First-principles data

Within r2SCAN, strontium hexaboride (space group Pm-3m, cubic) is found to have a permittivity at 633 nm (ε1) of 11 and a permittivity at 633 nm (ε2) of 0.17.

Within r2SCAN, MgTiPd6 (space group P4/mmm) is found to have a permittivity at 633 nm (ε1) of -4.4 and a permittivity at 633 nm (ε2) of 43.